NiPdCaSrAs4 (space group #1) / DFT (LDA) (remark: doubtful: it includes the strain energy of another functional's geometry) / formation enthalpy: -0.76 eV/atom
Nb6WCN6 (space group P3m1) / DFT-r2SCAN / formation enthalpy: -1.14 eV/atom
Sb6SSe3Te5 (space group #8) / SevenNet-0+D3(BJ) (machine-learned potential) / formation enthalpy: -0.22 eV/atom
Tl2HgBr4 (space group C2/m) / DFT-HSE06 / formation enthalpy: -0.82 eV/atom
tetragonal Ru2Si3 / DFT-PBEsol / formation enthalpy: -0.65 eV/atom
AlCuCa (space group #62) / DFT-r2SCAN / formation enthalpy: -0.29 eV/atom
FeWBaP2 (space group #119) / vdW-DF2 / formation enthalpy: -0.59 eV/atom
CaHfBr6 (space group Pmma) / r²SCAN+rVV10 (remark: doubtful: it includes the strain energy of another functional's geometry) / formation enthalpy: -1.92 eV/atom